formula & symmetry & functional & result \\
\hline
Bi$_{2}$PdF$_{8}$ & C2/m & r2SCAN+rVV10 & electric field gradient (EFG) V$_{zz}$ at bismuth nuclei 11.7 ×10²¹ V/m²; EFG asymmetry parameter η at the Bi site 0.56; absolute value of eQV_zz/h at the bismuth nucleus 120 MHz; highest-frequency Bi NQR line 19.4 MHz \\
Rb4Cu3HgF12 & Im-3m & DFT-HSE06 & computed bandgap 1.9 eV \\